DFT results

crystal & functional & remark & result \\
\hline
reaction Ti(N(CH3)2)4* → Ti(CH3NCH2)(N(CH3)2)3* + H* on Si-terminated C49-TiSi2(021) (axes a < c < b) & harmonic transition-state theory on optB88-vdW//rev-vdW-DF2 & the same calculation in rev-vdW-DF2 missed its lab check on barriers & lg(k_fwd/s⁻¹) at 200 °C 3.5; lg(k_fwd/s⁻¹) at 300 °C 5.2; lg(k_fwd/s⁻¹) at 400 °C 6.4; log10 of the reverse rate constant in s⁻¹ at 300 °C, per site at unit coverages -1.1; log10 of the probability of reaction per surface impingement from the gas at 300 °C -3.6 \\
CCHCHC(a) → CCHCC(a) + H(a) on the W(110) facet & harmonic transition-state theory on rev-vdW-DF2 & this method missed its lab check on barriers & lg(k_fwd/s⁻¹) at 200 °C 3.6; lg(k_fwd/s⁻¹) at 300 °C 5.2; lg(k_fwd/s⁻¹) at 400 °C 6.4; log10 of the reverse rate constant in s⁻¹ at 300 °C, per site at unit coverages 3.9 \\